DFT results

monoclinic Sr4Ag2O5 (C2/m), (10-1) facet by r2SCAN -> surface energy σ 0.73 J/m²
K2SrBr4 (Pbam), (100) surface by r2SCAN -> surface energy σ 0.23 J/m²
orthorhombic Zr3AlGe2Si3 (Cmcm), (023) facet by r2SCAN -> surface energy σ 1.48 J/m²
cubic LiRhAl2 (Fm-3m), (110) facet by r2SCAN -> surface energy σ 1.43 J/m²